Simulation summary

formula	symmetry	system	method	result
TiZrS₂Se₂	P3̄m1, no. 164	6 GPa	r²SCAN+D3(BJ)	lattice constant a 3.516 Å; lattice constant c 11.13 Å; density 5.032 g/cm³; mean distance to the nearest neighbour 2.521 Å; mean distance from the Zr site to its 6 nearest neighbours 2.520 Å
Ga5AlAs2Sb4	P3m1	-	r²SCAN	lattice constant a 4.241 Å; lattice constant c 20.75 Å; density 5.202 g/cm³; mean distance to the nearest neighbour 2.561 Å